{"compound": "wurtzite gallium nitride", "space_group": "P63mc", "system": "complex of As replacing N and Mn replacing Ga (AsN–MnGa), charge 0, spin 2, about C3v symmetry, nucleus: Ga with 4 N at 1.94 to 2.01 Å, 4.55 Å from the atom with the most spin", "method": "HSE06", "remark": "the isotropic part lacks core polarization", "principal ⁶⁹Ga hyperfine value (smallest in size) [MHz]": 5.50, "principal ⁶⁹Ga hyperfine value (middle in size) [MHz]": 5.50, "principal ⁶⁹Ga hyperfine value (largest in size) [MHz]": 6.61}
{"compound": "(0001)-oriented α-Al2O3 with a hydroxylated surface (15.3 bridging OH sites/nm²)", "system": "band of the Mo-O stretch of O bonded to Al and Mo (one mode per cell) at the reacting site after the step O-MoCl4* + H2O → O-MoCl3(OH)* + HCl (earlier: MoCl5 binds at O-H and loses Cl as HCl), computational cell 1.4 nm² in area", "method": "r²SCAN+rVV10", "remark": "such values missed their lab check in r2SCAN+rVV10; the product may have lower forms", "harmonic wavenumber [cm-1]": 893, "harmonic wavenumber with D in place of H [cm-1]": 888}
{"compound": "monoclinic gallium oxide", "system": "complex of N replacing O and a Ga vacancy (NO–VGa), Ga site with 4 O neighbours at a mean 1.84 Å and O site with 3 Ga neighbours at a mean 1.87 Å, magnetic moment 0 μ_B at q = -2 and 1 μ_B at q = -3", "method": "HISS", "remark": "one charge is never the lowest (negative U); a lower electronic state was found; the pair isn't bound at some charges; one vibration describes it poorly; such barriers missed their lab check, and real ones can be far lower", "classical capture barrier from the configuration-coordinate curves (electron capture at charge -2) [eV]": 0.54}
{"compound": "Si at the Σ7 (321)[-111] symmetric tilt grain boundary in bcc W", "system": "most stable site, one solute atom per 0.94 nm²", "method": "r2SCAN", "shortest Si-W distance from the solute [Å]": 2.53, "Bader charge of the Si solute [e]": -0.50, "Voronoi volume of the Si solute [Å³]": 15.3}
{"compound": "N-containing As vacancy near the interface of Al2O3 on an As-terminated GaAs(001) surface", "system": "d = 0.7 Å into GaAs, interface 1: upper As-term. GaAs(001)/Al2O3", "method": "HISS", "remark": "one site in one model; includes a wider rearrangement of the stack; the defect moves or rebonds away from this site; not checked against measurements", "passivation reaction energy (negative if exothermic) exchanging atoms with N2 molecules (Fermi level at mid-gap of GaAs) [eV]": -1.62, "passivation reaction energy (negative if exothermic) from NH3, releasing 3/2 H2 (Fermi level at mid-gap of GaAs) [eV]": -0.40}
{"compound": "SiH2Cl2 adsorbed on Si-terminated CoSi2(111) precovered with 2.7 Me-amd per nm²", "system": "1.49 nm² cell, Me-amd: N,N'-dimethylacetamidinate", "method": "optB88-vdW//rev-vdW-DF2", "remark": "the same calculation in rev-vdW-DF2 missed its lab check on clean surfaces; the layer has a lower arrangement that the search missed; the clean surface's cell may differ in width", "change in adsorption energy from the clean surface (positive if weaker) [eV]": -0.58}
{"compound": "dimerized Si(100) (2×1) with a single H chemisorbed on every dimer atom", "system": "one impact of a neutral 25 eV Ne atom, straight down the normal, aimed 1.92 Å off the Si atom sitting 1.2 Å below the top and 0.14 Å off the Si atom sitting 2.5 Å below the top, slab at 0 K, depth measured downward from the host's highest atom, negative above", "method": "r²SCAN molecular dynamics", "remark": "one trajectory, not a mean", "gain in potential energy (at 0.8 fs) [eV]": -0.01, "gain in potential energy (at 5 fs) [eV]": 0.00, "gain in potential energy (at 9.2 fs) [eV]": 0.09, "gain in potential energy (at 13.5 fs) [eV]": 0.59, "gain in potential energy (at 17.8 fs) [eV]": 2.59, "gain in potential energy (at 22.4 fs) [eV]": 7.88}
{"compound": "amorphous In-Ga oxide (In:Ga = 1:5)", "system": "O atom (bonded to 3 Ga; 2.05 Å from the defect) at an O vacancy with two H 3.9 and 4.1 Å away (charge 0; as two H on metals; the missing O was bonded to 3 Ga; the metals nearest to the vacant site are Ga at 2.1 Å, Ga at 2.1 Å, Ga at 2.8 Å, Ga at 2.9 Å and Ga at 2.9 Å)", "method": "r2SCAN", "remark": "not checked against measurements; a learned potential made the glass; includes a lasting rearrangement of the glass; with the core hole its sign may differ", "initial-state O 1s binding-energy shift (relative to its element's mean in the defect-free film) [eV]": 0.95, "initial-state O 1s binding-energy shift (relative to the same atom without the defect) [eV]": 0.64}
{"compound": "Si dangling bond (backed by three C) with added O near the interface of nitrided SiO2 on the polar faces of 4H-SiC", "system": "d = 0.7 Å into 4H-SiC, interface 1, 4H-SiC (0001) (Si face)/nitrided SiO2", "method": "r2SCAN", "remark": "one site in one model; the site was built around H, so may be tight; a lower structure may be missing; the passivant also bonds to other atoms; not checked against measurements", "passivation reaction energy (negative if exothermic) exchanging atoms with O2 molecules (Fermi level at mid-gap of 4H-SiC) [eV]": -4.22, "passivation reaction energy (negative if exothermic) from H2O, releasing H2 (Fermi level at mid-gap of 4H-SiC) [eV]": -1.73}
{"compound": "monoclinic hafnium oxide", "space_group": "P21/c", "system": "complex of S replacing O and a H interstitial (S(O)–H(i)), charge 0, spin 1/2, on the O site with 3 Hf at a mean 2.08 Å, about C1 symmetry, nucleus: O with 4 Hf at 2.14 to 2.28 Å, 4.58 Å from the atom with the most spin", "method": "HSE06", "remark": "this charge is never the stable one", "principal ¹⁷O hyperfine value (smallest in size) [MHz]": -10.5, "principal ¹⁷O hyperfine value (middle in size) [MHz]": -10.6, "principal ¹⁷O hyperfine value (largest in size) [MHz]": -17.2, "core-polarization part of the isotropic ¹⁷O hyperfine coupling [MHz]": 1.52}
{"compound": "CH2NH* → CHNH* + H* step on a η2-CuAl(001) slab with Al/Cu termination, Miller indices referred to axes b < c < a", "method": "harmonic transition-state theory on RPBE//rev-vdW-DF2", "log10 of the forward rate constant in s⁻¹ (200 °C)": 7.3, "log10 of the forward rate constant in s⁻¹ (300 °C)": 8.4, "log10 of the forward rate constant in s⁻¹ (400 °C)": 9.1, "log10 of the backward rate constant in s⁻¹ (300 °C, per site at unit coverages)": 10.3, "log10 of the reaction probability per collision from the gas (300 °C)": 0.0}
{"compound": "amorphous multicomponent oxide with In, Ga and Zn cations in a mole ratio of 1:2:1", "system": "O atom (bonded to 2 In and 1 Ga at 1.87 to 2.10 Å), defect-free, melt-quenched sample 5", "method": "r²SCAN with semicore states", "remark": "such values missed their lab check; a learned potential made the glass", "quadrupole coupling C_Q of ¹⁷O [MHz]": 5.60}
{"compound": "one adsorbed Sn atom on the bare (110) surface of InAs", "method": "r²SCAN+rVV10", "remark": "the adatom is metastable, as it's lower once it enters or rearranges the surface", "distance to the nearest As atom (at its lowest site) [Å]": 2.91, "height above the clean surface's outermost atom (at its lowest site) [Å]": 0.87, "Bader charge (at its lowest site) [e]": 0.30, "magnitude of its Hirshfeld spin moment (at its lowest site) [μB]": 0.00}
{"compound": "silicon carbide (SiC)", "space_group": "F-43m", "system": "carbon recoil atom, primary knock-on atom with 4 bonds to Si, directed along [-0.2 -1 -0.57], 29° from head-on with a bonded neighbor, aimed 0.9 Å wide of the Si atom 1.6 Å ahead, 184-atom system at 0 K", "method": "r²SCAN molecular dynamics", "greatest kinetic energy of any other atom (after a recoil of 35.7 eV) [eV]": 8.3, "greatest kinetic energy of any other atom (after a recoil of 42.8 eV) [eV]": 13.8, "greatest kinetic energy of any other atom (after a recoil of 51.4 eV) [eV]": 20.7, "greatest kinetic energy of any other atom (after a recoil of 61.6 eV) [eV]": 28.6, "greatest kinetic energy of any other atom (after a recoil of 74 eV) [eV]": 35.2, "greatest kinetic energy of any other atom (after a recoil of 81 eV) [eV]": 37.1}
{"compound": "niobium disilicide (NbSi2)", "space_group": "P6222", "system": "interstitial Li (Li(i)) diffusion", "method": "RPBE on r²SCAN geometries", "remark": "not checked against measurements", "migration barrier (along [100]) [eV]": 1.06, "migration barrier (in all three dimensions) [eV]": 1.37, "solution energy at the highest saddle (against bulk Li) [eV]": 3.45}
{"compound": "rock-salt AlN co-doped with 8.33 at.% Li and 8.33 at.% Ta (cation basis)", "system": "stress-free, Al40Li4Ta4N48 SQS supercell, one configuration", "method": "HSE06 on r²SCAN+rVV10 geometries", "remark": "this method missed its lab check", "computed band gap (counting any defect levels) [eV]": 2.4}
{"compound": "zircon (ZrSiO4)", "system": "complex of La replacing Zr and N replacing O (LaZr–NO), charge 0, spin 1, about Cs symmetry, nucleus: O with 1 Si at 1.63 Å and 2 Zr at 2.15 to 2.30 Å, 2.59 Å from the atom with the most spin, mean of 2 alike", "method": "PBEsol on HSE06 geometries", "remark": "the ground state is unsure", "isotropic ¹⁷O hyperfine coupling a [MHz]": -7.27, "axial ¹⁷O hyperfine coupling b (A∥ = a + 2b) [MHz]": -7.59, "quadrupole coupling eQVzz/h of ¹⁷O [MHz]": -2.02, "net spin on the atom (in its Voronoi cell) [electrons]": 0.090}
{"compound": "IGZO (InGaZnO4)", "system": "oxygen recoil atom, layered, ordered Ga/Zn sites, lattice constants b < a < c, 1 Ga + 3 In neighbours, 182 atoms, T = 0 K, PKA direction [-0.05 1 0.05], 39° from the nearest bond direction, impact parameter 0.5 Å on the O atom 3.3 Å along the path", "method": "r²SCAN molecular dynamics", "remark": "may be off, as a trajectory didn't conserve energy well", "greatest kinetic energy of any other atom (after a recoil of 15.7 eV) [eV]": 0.8}
{"compound": "elementary step *NH2 → *NH + *H over Sc/Si-terminated ScSi(010) (lattice parameters ordered c < a < b)", "method": "rev-vdW-DF2", "remark": "not checked against measurements", "reaction energy (each species adsorbed separately) [eV]": 0.55}
{"compound": "reaction MoH2Cp2* → MoHCp2* + H* on Mo(110)", "method": "harmonic transition-state theory on optB88-vdW//rev-vdW-DF2", "remark": "the same calculation in rev-vdW-DF2 missed its lab check on barriers; an adsorbate's ring lies on the surface, and has nearly left its metal; it probably has a faster way to split", "log10 of the forward rate constant in s⁻¹ (200 °C)": 12.0, "log10 of the forward rate constant in s⁻¹ (300 °C)": 12.2, "log10 of the forward rate constant in s⁻¹ (400 °C)": 12.4, "log10 of the backward rate constant in s⁻¹ (300 °C, per site at unit coverages)": 10.3}
{"compound": "the reaction Al(acac)I2* → AlI2* + acac* on Al-terminated Ni2Al3(10-11)", "system": "acac: acetylacetonate", "method": "RPBE//rev-vdW-DF2", "remark": "this method puts whole depositions too far uphill", "reaction energy (each species adsorbed separately) [eV]": -0.21}
{"compound": "vacancy-compensated ZrO2:Al (space group Pca21, 12.5 at.% Al on a cation basis, 3.12% of O sites empty, dopants filling neighboring cation planes ⊥ c in turn)", "system": "stress-free Zr28Al4O62 cell, monodomain, 1 = long axis, 3 = polarization direction with fluorite as the nonpolar reference", "method": "r2SCAN", "remark": "not checked against measurements; the polar phase is strongly distorted", "elastic constant C11 [GPa]": 257, "elastic constant C22 [GPa]": 364, "elastic constant C33 [GPa]": 369, "elastic constant C23 [GPa]": 124, "elastic constant C13 [GPa]": 74, "elastic constant C12 [GPa]": 106}
{"compound": "amorphous multicomponent oxide with In, Ga and Zn cations in a mole ratio of 3:2:1", "system": "Zn atom (bonded to 5 O; 3.55 Å from the defect) at an O vacancy (charge 0; the missing O was bonded to 1 In and 2 Ga; nearest metals Ga at 1.5 Å, Ga at 1.7 Å, In at 2.7 Å, Ga at 3.3 Å and Zn at 3.6 Å)", "method": "LAK on r²SCAN geometries", "remark": "such values missed their lab check; a learned potential made the glass", "quadrupole coupling C_Q of ⁶⁷Zn [MHz]": 25.9}
{"compound": "molybdenum disilicide (MoSi2)", "space_group": "I4/mmm", "system": "decohesion at a (001) layer of silicon atoms substituting for molybdenum, C11b structure, 2.44 Si per nm² or 1 per 4 primitive cells of the plane, neutral cell, cut between atomic planes 1.33 Å apart, with Si outermost on both sides, with Si on the relaxed surface after cleaving", "method": "r2SCAN", "work function (of the face with Si) [eV]": 4.6}